Computed values

Crystal & System & Functional & Intrinsic atomic orbital partial charge on the central germanium atom [e] & IAO charge on the leaving Si [e] & Wiberg bond index of the newly formed Ge–F bond \\
\hline
second intermediate in the aqueous cleavage of the Ge-Si bond of Ge(OSiH3)2(SiH3)-SiH3 (a cluster model of SiGe under its native oxide) by F⁻ & 3 further explicit waters, etchant at 1 mol/L, associative path; at this point: with the bond broken and a new group on the center & ωB97M-V/SMD//B3LYP-D4 & 1.31 & -0.26 & 0.44 \\